DFT results

Within GGA-PBEsol, Sr3Ag9In2 (C2/m) is found to have a density of states within about 0.4 eV of the Fermi level of 0.425 states/eV per atom.
Within optPBE-vdW, sudovikovite (PtSe2) is found to have a density of states within about 0.4 eV of the Fermi level of 0.249 states/eV per atom.
A neutral hafnium antisite on the palladium site (HfPd) (site 2 of 3) in tetragonal In4Pd5Hf (P4/mmm) (40-site supercell) was studied in r²SCAN, where its density of states within about 0.4 eV of the Fermi level equals 0.401 states/eV per atom.
Within r²SCAN, tetragonal SnAg8 (I4/mmm) is found to have a density of states within about 0.4 eV of the Fermi level of 0.261 states/eV per atom.
BaSr2FeSn2O9 (P-3m1) was studied in HISS, where its density of states within about 0.4 eV of the Fermi level equals 0.073 states/eV per atom, its spin polarisation near the Fermi level equals 99.99 % and its largest spin moment on one atom equals 3.852 μB.
Within rev-vdW-DF2, a neutral W-on-V antisite (site 2 of 2) in TaWV2S8 (P3m1) (36-atom cell) is found to have a density of states within about 0.4 eV of the Fermi level of 0.473 states/eV per atom, a spin polarisation near the Fermi level of -7.48 %, a net spin moment of the cell of 2.543 μB and a largest spin moment on one atom of 0.781 μB.
monoclinic WYO4 (C2/c) was studied in HSE, where its density of states within about 0.4 eV of the Fermi level equals 0.205 states/eV per atom.
A neutral vacancy on the yttrium sublattice (VY) (next to 2 B and 4 Se) in tetragonal Y5BSe4 (I4/m) (40-site supercell) was studied in r²SCAN, where its density of states within about 0.4 eV of the Fermi level equals 0.282 states/eV per atom.